r2SCAN predicts that InGa5As5Sb in No. 156 (remark: doubtful: it includes the strain energy of another functional's geometry) has an E_f of -0.36 eV atom⁻¹.
PBE predicts that MnFePtNi in No. 47 (uniaxial strain ∥ [100]: +1.5%) has a DOS within ~0.2 eV of E_F of 1.109 states/eV per atom, a DOS spin polarization near E_F of -36.90 %, a maximum local spin moment of 3.312 Bohr magnetons, a strain energy per atom of 1.267 meV/atom and a uniaxial stress σ (positive in tension) of 2.140 GPa.
LDA gives L1₁-ordered PtCu (under biaxial strain of -1% in the (0001) plane) (remark: doubtful) a DOS within ~0.2 eV of E_F of 0.391 states/eV per atom.
PBE+D3(BJ) predicts that BiAsSeTe2 in R3m (on the lattice of BiSbSeTe2) has an average nearest-neighbour interatomic distance of 2.961 angstrom and an average As-site bond length (6 nearest neighbors) of 2.902 angstrom.
MACE-MPA-0 (machine-learned potential) gives PbAsO3 in Fm-3m a frequency of the highest optical mode at Γ in the computed cell of 503.9 cm-1.
PBE predicts that Ca2Mn2SbAs2 in C2/m has an E_f of -0.65 eV atom⁻¹.
PET-OMAD-S (machine-learned potential) gives SnAl2 in Immm a mean atomic volume of 20.0 Å³/atom.
PET-OMAD-S (machine-learned potential) predicts that Pd3In in No. 221 has a compression modulus of 157 GPa.